Q: What does transition-state theory on r2SCAN+rVV10 (no better than guessing on published processes) give for the initial uptake of Mo(C6H6)2 after the inhibitor acetylacetone (enol) (100 Pa; a layer with a one-molecule gap in each cell wherever it stays) on clean Mo(110) vs. a-Si3N4, σ(NH2) = 4.3 nm⁻², σ(NH) = 4.3 nm⁻² (gas-phase precursor at a pressure of 10 Pa) (remark: this method missed its lab check on sticking probabilities; first steps on ideal surfaces, not a film's selectivity; one patch of a glass that a learned potential made; the limits are for a further step that takes 1 s or no time; the slab has a lower form; this approach missed its lab check on selectivity; uptake on Mo(110) is rough; uptake on Si3N4 may be too low)?
A: The lower bound on log10(r_uptake on Mo(110) / r_uptake on Si3N4) at 150 °C is -4.3, the lower bound on log10(r_uptake on Mo(110) / r_uptake on Si3N4) at 250 °C is -3.4, the lower bound on log10(r_uptake on Mo(110) / r_uptake on Si3N4) at 350 °C is -2.8, the log10(uptake rate on Mo(110) / uptake rate on Si3N4) at 150 °C, upper limit is -0.6, the log10(uptake rate on Mo(110) / uptake rate on Si3N4) at 250 °C, upper limit is -0.6 and the log10(uptake rate on Mo(110) / uptake rate on Si3N4) at 350 °C, upper limit is -0.6.